DFT results

Compound  Symmetry  System  Functional  Result
spinel Lu2CdSe4  -  +1% biaxial strain in the (110) plane  HSE06@PBE  theoretical smallest valence-to-conduction band gap at the same k-point 1.417 eV
WMoS4  P-3m1  +0.5% biaxial strain in the (0001) plane  PBE+D3(BJ)  εzz (z normal to the (0001) plane) -0.163 %